DFT results

We ran RPBE//r2SCAN+rVV10 on a neutral Pb atom on Si's site in clean Si(001) 2×1 (in-plane supercell area 2.36 nm²) (remark: r2SCAN+rVV10 missed its lab check) and found that its segregation energy from the ninth atomic layer to the sixth atomic layer (negative if favourable) is -0.04 eV. We ran rev-vdW-DF2//r2SCAN+rVV10 on a neutral P atom on Si's site in H-terminated Si(001)-(2×1) under −1.5% in-plane strain (in-plane supercell area 2.29 nm²) (remark: r2SCAN+rVV10 missed its lab check) and found that its segregation energy from the ninth atomic layer to the sixth atomic layer (negative if favourable) is 0.01 eV and its segregation energy from the ninth atomic layer to the top atomic layer, with that site's H gone to the gas as ½ H2 (negative if favourable) is -0.60 eV. When a neutral Si atom on Ge's site in Ge(001) surface with a 2×1 surface unit cell and Cl termination (in-plane supercell area 1.28 nm²) is calculated with HSE06-D3(BJ)//r2SCAN+rVV10 (remark: r2SCAN+rVV10 missed its lab check), the segregation energy from the ninth atomic layer to the sixth atomic layer (negative if favourable) is 0.00 eV. We ran HSE06-D3(BJ)//r2SCAN+rVV10 on a neutral As atom on Si's site in H-terminated Si(001)-(2×1) under −1.5% in-plane strain (in-plane supercell area 2.29 nm²) (remark: r2SCAN+rVV10 missed its lab check; its electronic state is in doubt) and found that its segregation energy from the ninth atomic layer to the sixth atomic layer (negative if favourable) is 0.02 eV and its segregation energy from the ninth atomic layer to the top atomic layer, with that site's H gone to the gas as ½ H2 (negative if favourable) is -0.92 eV.